Calculations on the gas-phase ligand exchange Rh(hfac)(CO)2 + SiH2Cl2 → RhH(CO)2 + SiHCl2OC(CF3)(CHC(CF3)(O)) (hfac: hexafluoroacetylacetonate) with ωB97M-V//ωB97X-D3(BJ) yield a Eckart tunneling factor at the highest transition state (100 °C) of 1, a Eckart tunneling factor at the highest transition state (200 °C) of 1, a Eckart tunneling factor at the highest transition state (300 °C) of 1 and a Eckart tunneling factor at the highest transition state (400 °C) of 1.
With ωB97M-V//ωB97X-D3(BJ), we obtain for the gas-phase proton-transfer reaction Ta(CH3)3ClF + HF → Ta(CH3)3F2 + HCl a Eckart tunneling factor at the highest transition state (100 °C) of 1, a Eckart tunneling factor at the highest transition state (200 °C) of 1, a Eckart tunneling factor at the highest transition state (300 °C) of 1 and a Eckart tunneling factor at the highest transition state (400 °C) of 1.
Calculations on the gas-phase oxidative addition MoCp2 + GeH4 → MoH(GeH3)Cp2 with ωB97M-V//ωB97X-D3(BJ) (remark: spin-contaminated) yield a Eckart tunneling factor at the highest transition state (100 °C, singlet path) of 1, a Eckart tunneling factor at the highest transition state (200 °C, singlet path) of 1, a Eckart tunneling factor at the highest transition state (300 °C, singlet path) of 1 and a Eckart tunneling factor at the highest transition state (400 °C, singlet path) of 1.
With ωB97M-V//ωB97X-D3(BJ), we obtain for the gas-phase protolysis In(CH3)3 + CH3CH2OH → In(CH3CH2O)(CH3)2 + CH4 a Eckart tunneling factor at the highest transition state (100 °C) of 3.4, a Eckart tunneling factor at the highest transition state (200 °C) of 2.1, a Eckart tunneling factor at the highest transition state (300 °C) of 1.7 and a Eckart tunneling factor at the highest transition state (400 °C) of 1.4.
Calculations on the gas-phase protolysis Rh(EtCp)(chd) + HCOOH → Rh(HCOO)(chd) + EtCpH (EtCpH: 1-ethylcyclopentadiene, chd: 1,3-cyclohexadiene) with ωB97M-V//ωB97X-D3(BJ) yield a Eckart tunneling factor at the highest transition state (100 °C) of 3.7, a Eckart tunneling factor at the highest transition state (200 °C) of 2.3, a Eckart tunneling factor at the highest transition state (300 °C) of 1.7 and a Eckart tunneling factor at the highest transition state (400 °C) of 1.5.
With ωB97M-V//ωB97X-D3(BJ), we obtain for the gas-phase proton-transfer reaction PtClF(CO)2 + HF → PtF2(CO)2 + HCl a Eckart tunneling factor at the highest transition state (100 °C) of 1.1, a Eckart tunneling factor at the highest transition state (200 °C) of 1, a Eckart tunneling factor at the highest transition state (300 °C) of 1 and a Eckart tunneling factor at the highest transition state (400 °C) of 1.
With ωB97M-V//ωB97X-D3(BJ), we obtain for the gas-phase protolysis Nb((CH3)3CN)(N(CH3)2)3 + (CH3)3CNH2 → Nb((CH3)3CNH)((CH3)3CN)(N(CH3)2)2 + HN(CH3)2 a Eckart tunneling factor at the highest transition state (100 °C) of 2.9, a Eckart tunneling factor at the highest transition state (200 °C) of 2, a Eckart tunneling factor at the highest transition state (300 °C) of 1.7 and a Eckart tunneling factor at the highest transition state (400 °C) of 1.5.
With ωB97M-V//ωB97X-D3(BJ), we obtain for the gas-phase proton-transfer reaction WO(OH)2Cl2 + H2O → WO(OH)3Cl + HCl a Eckart tunneling factor at the highest transition state (100 °C) of 1, a Eckart tunneling factor at the highest transition state (200 °C) of 1, a Eckart tunneling factor at the highest transition state (300 °C) of 1 and a Eckart tunneling factor at the highest transition state (400 °C) of 1.
With ωB97M-V//ωB97X-D3(BJ), we obtain for the gas-phase proton-transfer reaction Al(C2H5)(OH)2 + H2O → Al(OH)3 + C2H6 a Eckart tunneling factor at the highest transition state (100 °C) of 1, a Eckart tunneling factor at the highest transition state (200 °C) of 1, a Eckart tunneling factor at the highest transition state (300 °C) of 1 and a Eckart tunneling factor at the highest transition state (400 °C) of 1.
Calculations on the gas-phase protolysis Cu(hfac)(vtms) + HI → Cu(vtms)I + Hhfac (Hhfac: hexafluoroacetylacetone (enol), hfac: hexafluoroacetylacetonate, vtms: vinyltrimethylsilane, SiC5H12) with ωB97M-V//ωB97X-D3(BJ) yield a Eckart tunneling factor at the highest transition state (100 °C) of 1.2, a Eckart tunneling factor at the highest transition state (200 °C) of 1.1, a Eckart tunneling factor at the highest transition state (300 °C) of 1.1 and a Eckart tunneling factor at the highest transition state (400 °C) of 1.1.
Calculations on the gas-phase ligand exchange Ir(cod)Cp + AlH3 → IrH(cod) + AlH2Cp (cod: 1,5-cyclooctadiene) with ωB97M-V//ωB97X-D3(BJ) yield a Eckart tunneling factor at the highest transition state (100 °C) of 1, a Eckart tunneling factor at the highest transition state (200 °C) of 1, a Eckart tunneling factor at the highest transition state (300 °C) of 1 and a Eckart tunneling factor at the highest transition state (400 °C) of 1.
With ωB97M-V//ωB97X-D3(BJ), we obtain for the gas-phase proton-transfer reaction GeHI3 + HI → GeI4 + H2 a Eckart tunneling factor at the highest transition state (100 °C) of 2.4, a Eckart tunneling factor at the highest transition state (200 °C) of 1.7, a Eckart tunneling factor at the highest transition state (300 °C) of 1.4 and a Eckart tunneling factor at the highest transition state (400 °C) of 1.3.